{"formula": "adsorbate-free Mo(110)", "case": "surface Mo atom (bonded to 10 Mo, and to Ta of the adsorbate; level with the adsorbate-free surface's top heavy atom) beside intact adsorbed Ta(NtBu)(NEt2)3, coverage 0.65 per nm²", "xc": "r²SCAN+rVV10", "minimum Mo–Mo bond length [angstrom]": 2.63, "maximum bond distance r_max(Mo–Mo) [angstrom]": 3.23, "surface–adsorbate Mo–Ta bond length [angstrom]": 2.72}
{"formula": "Pbcn GeO2 (100) slab model (α-PbO2 prototype, 2 cation layers, no substrate)", "case": "indexed on a 4.3 × 5.3 × 4.8 Å cell, bare", "xc": "LDA on r²SCAN+rVV10 geometries", "remark": "not checked against measurements; the film left that phase as it relaxed, and what it became depends on the search", "slab energy in excess of the bulk crystal divided by the total area of both surfaces [J/m²]": 1.706, "excess energy over the rutile-type (P42/mnm) bulk crystal [meV per cation]": 1444.4, "magnitude of the vacuum-level step across the film [eV]": 0.00}
{"formula": "HfZrO4", "sg": "P-1", "case": "Sr on Hf's site, an ordered alloy", "xc": "DD-RSH-CAM", "nearest-neighbour Sr–O distance, charge state +1 [angstrom]": 2.25, "Sr dopant offset from the lattice site at q = +1 [angstrom]": 0.24, "nearest-neighbour Sr–O distance, charge state 0 [angstrom]": 2.27, "Sr dopant offset from the lattice site at q = 0 [angstrom]": 0.18, "nearest-neighbour Sr–O distance, charge state -2 [angstrom]": 2.27, "Sr dopant offset from the lattice site at q = -2 [angstrom]": 0.11}
{"formula": "vanadium disilicide", "sg": "No. 180", "case": "interstitial sulfur atom (S_i), most stable site, S next to 4 Si and 4 V, S taken from H2S with release of H2", "xc": "r2SCAN meta-GGA", "remark": "not checked against measurements", "energy of solution ΔE_sol (ZPE not included) [eV]": 5.58, "heat of solution with zero-point correction [eV]": 5.50}
{"formula": "hydroxylated anatase TiO2(001) surface (4.7 terminal OH/nm²)", "case": "surface O atom (bonded to Ti, and to Ta of the adsorbate; accepting an H bond from O; 0.3 Å above the adsorbate-free surface's top heavy atom) beside reacted Ta(NMe2)5 (turned into C10H31N5Ta (with H from the slab, on O)), coverage 0.78 per nm²", "xc": "PBEsol ΔSCF on r²SCAN+rVV10 geometries", "remark": "its lab check passed, but had no case like this; the real surface's full reconstruction is left out; other products may be lower", "EB(O 1s) (adsorbate-free surface E_vac = 0, calibrated to one experimental line) [eV]": 535.41, "binding energy offset of the oxygen 1s photoemission peak from the substrate's own peak [eV]": -0.28}
{"formula": "O vacancy holding one H in amorphous In-La oxide (In:La = 5:1)", "case": "mean over sites", "xc": "HISS", "remark": "a learned potential made the glass; not checked against measurements; in r2SCAN it would probably ionise first at some sites", "minimum barrier for a single hop converting M–H to hydroxyl, q = +1 [eV]": 1.47, "lowest barrier for a single H hop between metal atoms, charge state +1 [eV]": 2.47}
{"formula": "the gas-phase oxidative addition Rh(EtCp) + GeH4 → RhH(EtCp)(GeH3)", "xc": "PBE0-D3(BJ) on a saddle from the learned potential OrbMol-v2", "remark": "not checked against measurements; DFT didn't confirm this saddle", "ZPE-uncorrected energy of TS 2 of 2 relative to separated reactants, triplet path [kJ mol⁻¹]": -113.3}
{"formula": "gallium zinc oxide (amorphous, 1 Ga per 5 Zn)", "case": "O atom (bonded to 1 Ga and 3 Zn; 2.77 Å from the defect) at an O vacancy holding two H (charge +2; as one H on metal and a hydroxyl; the missing O was bonded to 2 Ga and 1 Zn; nearest metals Ga at 1.7 Å, Zn at 2.0 Å, Ga at 2.9 Å, Zn at 3.0 Å and Ga at 3.3 Å)", "xc": "r2SCAN meta-GGA", "remark": "not checked against measurements; a learned potential made the glass; without the cell's charged background, about 0.2 eV higher per unit of positive charge; with the core hole its sign may differ", "O 1s binding energy shift without final-state effects, relative to the O average in the defect-free film [eV]": 0.71, "initial-state O 1s core-level binding energy shift relative to the same atom in the defect-free structure [eV]": 0.29}
{"formula": "monoclinic zirconia", "sg": "No. 14", "case": "niobium–vacancy defect pair (Nb_Zr–v_O), charge 0, spin 1/2, on the O site with 4 Zr at a mean 2.21 Å, about C1 symmetry, nucleus: Zr with 6 O at 2.03 to 2.31 Å, 3.35 Å from the atom with the most spin", "xc": "HSE06 hybrid DFT", "remark": "hardly checked against measurements for such a metal; the isotropic part lacks core polarization", "⁹¹Zr dipolar hyperfine term T (A∥ = a_iso + 2T) [MHz]": 1.57}
{"formula": "alpha-Al2O3", "sg": "R-3c", "case": "interstitial Fe, net spin 2 μB at charge +4 and 1 μB at charge +3", "xc": "r2SCAN meta-GGA", "remark": "an unsure charge correction; one charge would lose its carrier to a band; such values missed their lab check", "full width at half maximum of the emission band at 0 K for electron capture at charge +4 [eV]": 0.68}
{"formula": "Si(100)-(2×1), with one H on each dimer atom", "case": "etch step (*Si)2(*SiH)SiH + OH(g) → (*Si)2(*SiH)Si• + H2O(g) (OH• taking H), 1.18 nm² cell", "xc": "rev-vdW-DF2//r²SCAN+rVV10", "remark": "not checked against measurements", "reaction energy ΔEr (free reactants → free products) [eV]": -1.93, "reaction energy before product desorption (relative to isolated reactants) [eV]": -2.17, "desorption energy E_des of the volatile product [eV]": 0.24}
{"formula": "single oxygen vacancy flanked by 2 N that substitute for 2 O, near the interface of amorphous HfO2 on amorphous SiO2", "case": "1.2 Å into the amorphous HfO2 from interface 1", "xc": "HSE06 hybrid DFT", "remark": "one site in one model", "integrated spin density in charge state 0 [Bohr magnetons]": 0.00}
{"formula": "HfCp(NMe2)3 adsorbed on amorphous HfO2 with 6.7 F per nm²", "case": "coverage 0.84 per nm², intact", "xc": "r²SCAN+rVV10", "remark": "one small patch, and a learned potential made the glass; the surface is metastable, as it has a lower form", "minimum N-Hf distance between adsorbate N and surface Hf [angstrom]": 2.44, "minimum Hf-F distance between adsorbate Hf and surface F [angstrom]": 2.24, "largest Hf-N bond length change upon adsorption [angstrom]": 0.220, "largest Hf-C bond length change upon adsorption [angstrom]": 0.063, "largest C-N bond length change upon adsorption [angstrom]": 0.041}
{"formula": "RuTi", "sg": "No. 221", "case": "interstitial chlorine atom (Cl_i), most stable site, Cl next to 2 Ru and 4 Ti, Cl taken from Cl2 gas", "xc": "PBEsol on rescaled r²SCAN geometries", "remark": "not checked against measurements", "energy of solution ΔE_sol (ZPE not included) [eV]": 4.77, "solution energy including r2SCAN zero-point energy [eV]": 4.83}
{"formula": "the aqueous cleavage of the Ga-O bond of Ga(OH)2(H2O)-OZn(OH)(H2O)2 (a cluster model of an oxide of In, Ga, Zn or Sn, such as IGZO or ITO) by H3PO4", "case": "3 further explicit waters, etchant at 1 mol/L, direct path with no adduct", "xc": "ωB97M-V/C-PCM//B3LYP-D4", "remark": "this method missed its lab check; another path, with a much lower barrier, may be taken instead; the metal has fewer neighbors than in many solids, so may react far more easily than its film; the metal may hold too few waters; ωB97M-V's barriers on metals are below measured ones; forms with a further bridge, which can be much lower, were left out", "Δ‡G at 25 °C (greatest increase from the reactants or any preceding local minimum) [kJ mol⁻¹]": 46.9, "log10(k_Eyring/s⁻¹) per bond at 25 °C with 1 mol/L etchant": 4.6}
{"formula": "β-Si3N4 (0001) face with 6.0 NH2 and 6.0 NH per nm², with HCl then added at 0.7 per nm²", "case": "recoil ejection of Si(NH3) from the surface, kick along the outward normal to the group Si(NH3) as a whole, which has 3 Si-N bonds to the surface and whose Si lies 2.70 Å below the highest atom, 1.50 nm² cell at 0 K, one trajectory after a recoil of 33.18 eV, the departing fragment being the kicked atoms with any ligands that hung on them, less any that have broken away", "xc": "r²SCAN molecular dynamics", "restoring (binding) force on the ejecting fragment at 4.5 fs [eV/Å]": 7.99, "restoring (binding) force on the ejecting fragment at 9 fs [eV/Å]": 9.97, "restoring (binding) force on the ejecting fragment at 14.26 fs [eV/Å]": 7.17, "restoring (binding) force on the ejecting fragment at 19.35 fs [eV/Å]": 4.59, "restoring (binding) force on the ejecting fragment at 25.39 fs [eV/Å]": 3.78, "restoring (binding) force on the ejecting fragment at 31.32 fs [eV/Å]": 3.84}
{"formula": "chlorine-covered germanium (001) 2×1 surface", "case": "reaction GeCl2(g) + Cl* → GeCl3* (insertion in a surface bond) at a surface Ge atom, 2.56 nm² cell", "xc": "transition-state theory on r²SCAN+rVV10", "remark": "not checked against measurements", "common logarithm of the barrier-crossing frequency per free site, in s⁻¹, from the gas at 1 Torr and 300 °C": -0.9, "common logarithm of the barrier-crossing frequency per free site, in s⁻¹, from the gas at 1 Torr and 400 °C": -0.6, "common logarithm of the barrier-crossing frequency per free site, in s⁻¹, from the gas at 1 Torr and 500 °C": -0.3, "lg(k/s⁻¹), adsorbed state → TS, at 300 °C": 7.8, "lg(k/s⁻¹), adsorbed state → TS, at 400 °C": 8.4, "lg(k/s⁻¹), adsorbed state → TS, at 500 °C": 8.8}
{"formula": "a free-standing (0001) film of 7 cation layers cut from wurtzite (P63mc) AlN", "case": "2×2 cell, with 3 × (OH⁻ added on the positive face and H⁺ added on the negative face), doped with 1 Ga for Al per 33 Å² cell, dopants in the outermost cation layer at the polarization's positive face", "xc": "LDA on r²SCAN+rVV10 geometries", "remark": "not checked against measurements; sensitive to the arrangement of H", "doping-induced change in the vacuum level difference (positive polar surface minus negative polar surface) [eV]": 0.02}
{"formula": "HCOOH on Ru(10-15) with 5.9 preadsorbed C2H5 per nm²", "case": "1.35 nm² cell", "xc": "RPBE//rev-vdW-DF2", "remark": "the same calculation in rev-vdW-DF2 missed its lab check on clean surfaces; the layer rearranges into a higher form than its reference, and a lower one may exist; an adsorbed state may be short-lived; the layer has a lower arrangement that the search missed; the search may have missed a lower arrangement of the layer", "change in adsorption energy relative to the clean surface (positive = weaker binding) [eV]": 1.40}
{"formula": "rutile tin dioxide", "sg": "No. 136", "case": "missing oxygen atom (v_O), net spin 0 μB at charge +2 and 1 μB at charge +1", "xc": "HSE06 hybrid DFT", "remark": "such barriers missed their lab check, and real ones can be far lower", "classical h⁺ capture barrier (CCD curve crossing, q_initial = +1) [eV]": 0.56}
{"formula": "Si2Cl6* → SiCl2SiCl3* + Cl* elementary reaction on Si-terminated NiSi2 ((111) facet) with an Cl precoverage of 7.8 per nm²", "case": "1.15 nm² cell", "xc": "harmonic transition-state theory on optB88-vdW//rev-vdW-DF2", "remark": "the same calculation in rev-vdW-DF2 missed its lab check on clean surfaces' barriers; the surface itself rearranges; the layer rearranges into a higher form than its reference, and a lower one may exist; the saddle is mainly another motion than the bond's breaking; may be too fast, as any rise to the separated fragments isn't counted", "decadic logarithm of the forward rate coefficient in s⁻¹ at 200 °C": -19.8, "decadic logarithm of the forward rate coefficient in s⁻¹ at 300 °C": -14.1, "decadic logarithm of the forward rate coefficient in s⁻¹ at 400 °C": -10.2, "log10 of the reactive sticking coefficient at 300 °C, neglecting site blocking by the layer": -27.0}
{"formula": "polar orthorhombic (Pca21) Hf0.5Zr0.5O2 with Sc on 3.12% of the cation sites and F on 1.56% of the anion sites", "case": "stress-free, one quasi-random Zr16Hf15ScO63F cell, uniform polarization reversal with the polar and spacer layers swapping roles", "xc": "r²SCAN+rVV10", "remark": "not checked against measurements; another path to the same state is lower", "polarization reversal barrier [meV per formula unit]": 102.7}
{"formula": "dimolybdenum carbide", "sg": "No. 60", "case": "Cl at a vacancy trap on the Mo sublattice, Cl next to 3 Mo and 4 C, host C displaced off the lattice sites", "xc": "r²SCAN+rVV10 on rescaled r²SCAN geometries", "remark": "not checked against measurements; the lowest interstitial has a host atom off its site, which may take a high barrier to reach; in the undisturbed crystal it would dissolve less, bind to vacancies more strongly and perhaps move faster", "vacancy trapping energy of interstitial chlorine neglecting zero-point energy (positive when trapping is favorable) [eV]": 4.12, "energy released when the vacancy captures an interstitial Cl atom (positive if exothermic, with r²SCAN zero-point correction) [eV]": 4.13}
{"formula": "(0001) face of hexagonal-phase La2O3 after hydroxylation, with OH at an areal density of 10.0 nm⁻²", "case": "Al atom (in C2H5Al; bonded to C, and to 3 O of the surface) of the adsorbed product of the step O-H* + O-AlEt2* → (O)2AlEt* + C2H6 (earlier: AlEt3 monomer binds at O-H and loses Et as C2H6), coverage 0.83 per nm²", "xc": "r²SCAN on r²SCAN+rVV10 geometries", "remark": "one of several forms of this termination; the surface is metastable, as it has a lower form; the product may have lower forms", "Bader charge on Al in the ground state [e]": 2.40}